First-principles data

When orthorhombic Br2Cl2Cs2F2Pb (Fmmm) is calculated with r²SCAN, the CBM effective mass is 0.59 m₀.